Simulation summary

harmonic transition-state theory on optB88-vdW//rev-vdW-DF2 run on reaction AlH3(N(CH3)3)* → AlH3* + N(CH3)3* on Mo(110) precovered with 10.7 F per nm², supercell area of 1.12 nm² (remark: the same calculation in rev-vdW-DF2 missed its lab check on clean surfaces' barriers; the layer rearranges into a higher form than its reference, and a lower one may exist; an adsorbed state may be short-lived; it may split as it lands; the layer has a lower arrangement that the search missed; the barrier may be too high, as the path starts above the reactants' lowest state; only an estimate, as no saddle converged; may be too fast, as any rise to the separated fragments isn't counted) finished: log10 of the forward rate constant in s⁻¹ (200 °C) = -4.8, log10 of the forward rate constant in s⁻¹ (300 °C) = -1.6, log10 of the forward rate constant in s⁻¹ (400 °C) = 0.6
harmonic transition-state theory on RPBE//rev-vdW-DF2 run on CCCHO* → CCCO* + H* on Ru(10-15) finished: log10 of the forward rate constant in s⁻¹ (200 °C) = 9.8, log10 of the forward rate constant in s⁻¹ (300 °C) = 10.5, log10 of the forward rate constant in s⁻¹ (400 °C) = 11.0, log10 of the backward rate constant in s⁻¹ (300 °C, per site at unit coverages) = 6.6